{"formula": "InGa3BP5", "sg": "#160", "case": "-2.25% (11-20) biaxial strain", "xc": "GFN1-xTB (tight binding)", "energy relative to the unstrained cell [meV/atom]": 9.936, "mean in-plane stress, positive in tension [GPa]": -3.457}
{"formula": "CdZn4S2Se3", "sg": "#44", "case": "-3% biaxial (100) strain at constant perpendicular cell length", "xc": "Stillinger-Weber (force field)", "energy relative to the unstrained cell [meV/atom]": 22.45, "mean in-plane stress, positive in tension [GPa]": -5.693}
{"formula": "Be3Zn4S5Se2", "sg": "#160", "case": "+6.75% shear, axes [1-100] and [0001]", "xc": "PET-MAD-S 1.6+D3(BJ) (machine-learned potential)", "energy relative to the unstrained cell [meV/atom]": 9.166, "shear stress [GPa]": 2.401}
{"formula": "η-AuSn4", "sg": "#68", "case": "+4.5% shear, axes [010] and [001]", "xc": "DFT (PBEsol)", "remark": "doubtful", "energy relative to the unstrained cell [meV/atom]": 0.901}